DFT results

1. Mg6Cu16Si7-type Mn6Ni16Ge7: PBEsol density of states within about 0.4 eV of the Fermi level 0.644 states/eV per atom, largest spin moment on one atom 3.540 μB
2. Ti3Co3Ge2Si in P-62m, As substituting for Ge, 16.7% As: PBE density of states within about 0.4 eV of the Fermi level 0.791 states/eV per atom, spin polarisation near the Fermi level 3.47 %
3. Au7Cu in C2/m, neutral interstitial O, 24 atoms per supercell: PBE density of states within about 0.4 eV of the Fermi level 0.303 states/eV per atom
4. Ga3NAs2 in P3m1: LDA density of states within about 0.4 eV of the Fermi level 0.096 states/eV per atom
5. MnFe3Ni12 in P4/mmm, Co dopant on a Ni site (site 2 of 5), with 8.33% cobalt: r2SCAN density of states within about 0.4 eV of the Fermi level 0.569 states/eV per atom, spin polarisation near the Fermi level -46.51 %, net spin moment of the cell 21.96 μB, largest spin moment on one atom 3.368 μB
6. SrZn4Cu in Cmmm: r2SCAN density of states within about 0.4 eV of the Fermi level 0.423 states/eV per atom
7. TaMo3S6Se2 in Pm, neutral S monovacancy (site 5 of 6), 24 atoms per supercell: GFN1-xTB (tight binding) density of states within about 0.4 eV of the Fermi level 0.372 states/eV per atom
8. NbW2MoSe8 in P-6m2, Bi dopant on a W site, with 25% bismuth: r2SCAN density of states within about 0.4 eV of the Fermi level 0.293 states/eV per atom
9. Co3NiSi8 in I4/mmm: LDA density of states within about 0.4 eV of the Fermi level 0.256 states/eV per atom
10. W3MoTe7Se in Pm: r2SCAN density of states within about 0.4 eV of the Fermi level 0.253 states/eV per atom
11. Zr2CN in P4/mmm, Sc dopant on a Zr site (next to 2 C and 4 N), substituted fraction x = 1/16: revPBE density of states within about 0.4 eV of the Fermi level 0.219 states/eV per atom
12. ScVSi2S2 in P4mm: revPBE density of states within about 0.4 eV of the Fermi level 0.443 states/eV per atom
13. TaWS2Se2 in P3m1, P substituting for S (next to 3 Ta), 1 in 8: PBE+D3(BJ) (remark: doubtful: the average over energy may be far from the value at the Fermi level itself, and can even change the other way) density of states within about 0.4 eV of the Fermi level 0.363 states/eV per atom
14. Hf2NbMoN4 in P-6m2: PBEsol density of states within about 0.4 eV of the Fermi level 0.424 states/eV per atom
15. ordered PdSi0.5Ge0.5 in Pmc2_1: PBEsol density of states within about 0.4 eV of the Fermi level 0.274 states/eV per atom
16. ordered Ge0.5SiSn0.5C in I-4m2: PBEsol density of states within about 0.4 eV of the Fermi level 0.167 states/eV per atom